First-principles data

formula  system  method  remark  E$_{vac}$ − E$_{VBM}$ [eV]
GeSe  sheet, +2% uniaxial strain in its plane, at right angles to a shortest lattice vector  HSE06 hybrid DFT  -  4.43
Sn$_{2}$NBr  nanosheet, uniaxial strain of +1.6% in the sheet plane, transverse to the shortest primitive vector  DFT (PBE)  -  5.43
In2TeSe  sheet, +1.5% biaxial strain in its plane  r2SCAN meta-GGA  doubtful  5.69
Al2SeS  sheet  HSE06@PBE  doubtful  6.59
ZrSSe  nanosheet  HSE06 hybrid DFT  doubtful  6.33
GaIn$_{2}$Se$_{2}$S  nanosheet, -0.75% uniaxial strain along the shortest lattice vector  HSE06@PBE  -  6.48
InCl3  sheet  r2SCAN meta-GGA  -  8.57
BiSbTe$_{3}$  nanosheet  HSE06@PBE  doubtful  5.42
Zn2NBr  sheet  DFT (PBE)  doubtful  4.25
ordered Ge$_{0.5}$Sn$_{0.5}$SSe  nanosheet, biaxially strained in plane by +2.4%  HSE06 hybrid DFT  -  6.54
ordered W$_{0.5}$Mo$_{0.5}$S$_{2}$  nanosheet, biaxially strained in plane by -1.5%  HSE06 hybrid DFT  -  6.18
GST-124 (GeSb$_{2}$Te$_{4}$)  nanosheet  HSE06@PBE  doubtful  5.28
cadmium(II) iodide (CdI$_{2}$)  nanosheet, biaxially strained in plane by +1%  DFT (PBE)  -  6.47
zirconium nitride bromide (ZrNBr)  nanosheet  TPSS  -  6.30
ordered Mo$_{0.5}$W$_{0.5}$Te$_{2}$  nanosheet, biaxially strained in plane by +0.75%  HSE06@PBE  -  4.92
Zr$_{2}$TiS$_{6}$  nanosheet  r2SCAN meta-GGA  -  6.47
WSSe  nanosheet, +3% in-plane uniaxial strain perpendicular to the shortest lattice vector, other dimensions fixed  PBE0@PBE  -  5.97
BiSbS$_{3}$  nanosheet  DFT (PBE)  doubtful  6.18
ordered Hf$_{0.5}$Ti$_{0.5}$Se$_{2}$  nanosheet, uniaxial Δa/a$_{0}$ = +4% at fixed transverse dimensions, with a the shortest lattice vector  DFT (PBE)  -  5.34
Ge2PBr  sheet, +2.4% uniaxial strain along a shortest lattice vector  HSE06@PBE  -  5.79
thallous fluoride (TlF)  nanosheet  vdW-DF-cx  -  5.60
WMoSe4  sheet  optB86b-vdW  -  5.41
GeBi$_{2}$Te$_{4}$  nanosheet  DFT (PBEsol)  doubtful  4.70
BiSbGa2Te6  sheet  WC  doubtful  5.01
WTeSe  nanosheet  HSE03  -  5.04
tin(IV) selenide (SnSe$_{2}$)  nanosheet  HSE06 hybrid DFT  -  6.50
CGT (CrGeTe$_{3}$)  nanosheet, biaxially strained in plane by -1.2%  DFT (PBE)  -  4.67
BiSbSe$_{2}$Te  nanosheet, biaxially strained in plane by +2%  r2SCAN meta-GGA  -  5.97
PtZrS$_{2}$Se$_{2}$  nanosheet, biaxially strained in plane by -0.75%  DFT-LDA  doubtful  5.55
PbPS$_{3}$  nanosheet  optB86b-vdW  -  6.25
germanium(II) oxide (GeO)  nanosheet  revPBE  -  5.51
tungsten disulphide (WS$_{2}$)  nanosheet, biaxially strained in plane by +0.5%  DFT (PBEsol)  -  5.73